Computed values

Compound & Case & Method & Remark & Initial-state chemical shift of the O 1s binding energy from its mean in the defect-free film [eV] & O 1s binding energy shift without final-state effects, relative to the same atom in the absence of the defect [eV] \\
\hline
amorphous In-Ga-Zn oxide (In:Ga:Zn = 1:3:2) & O atom (bonded to 1 In and 2 Ga; 2.95 Å from the defect) at an O vacancy holding one H (charge +1; as H on metal; the missing O was bonded to 2 Ga and 1 Zn; nearest metals Ga at 1.8 Å, Zn at 2.0 Å, Ga at 2.8 Å, Zn at 3.3 Å and Ga at 3.5 Å) & r²SCAN & not checked against measurements; a learned potential made the glass; includes a lasting rearrangement of the glass; without the cell's charged background, about 0.2 eV higher per unit of positive charge; with the core hole its sign may differ & 0.45 & -0.07 \\